HSE06 run on ordered Na0.8Li0.2I (R-3m) finished: mass density = 3.728 g cm⁻³, mean NN distance = 3.182 Å, lattice parameter along the a axis = 4.510 Å, unit-cell parameter c = 55.64 Å, mean distance between the lithium site and the 6 closest atoms = 3.085 Å